When Li2LaCeO2Se2 in P4mm is calculated with DFT-r2SCAN, the mean Bader basin volume (Li) is 3.6 Å³, the mean Bader basin volume (La) is 20.0 Å³, the mean Bader basin volume (Ce) is 19.4 Å³, the mean Bader basin volume (O) is 13.2 Å³ and the mean Bader basin volume (Se) is 38.6 Å³.
We ran DFT-r2SCAN on Sc5Mg2Pd2Au in P4/mbm and found that its mean Bader basin volume (Sc) is 13.7 Å³, its mean Bader basin volume (Mg) is 17.1 Å³, its mean Bader basin volume (Pd) is 37.4 Å³ and its mean Bader basin volume (Au) is 36.5 Å³.